DFT results

Compound; Space group; expt.; Functional; Result
ReO3; #227; ReO3 (Pm-3m): formation enthalpy -147 kcal/mol, or -1.59 eV/atom (298 K); PBE; formation energy -1.5 eV/atom
Cu3Cl4; #14; -; r2SCAN; "density 3.69 g/cm³; cohesive energy 3.07 eV/atom; states at Fermi level 0.144 per eV per atom"
NiFeReO6; #102; -; r2SCAN+U; "spin polarisation of a current along its best direction 0.0 %; largest altermagnetic splitting 0.00 eV; mean altermagnetic splitting 0.000 eV; lead of the best altermagnetic order over the best other -6.4 meV per magnetic atom"
ThNF; #166; -; optB86b-vdW; formation energy -3.0 eV/atom
MoO2Cl2; #36; -; r2SCAN+rVV10; bulk modulus 18 GPa
Ba2BC2N2(CN); #8; -; r2SCAN; "density 3.60 g/cm³; cohesive energy 5.74 eV/atom"
GaTaO4; #30; -; r2SCAN; magnetic moment 0.0 μB/atom
YNi; Cmcm; -; r2SCAN; bulk modulus 80 GPa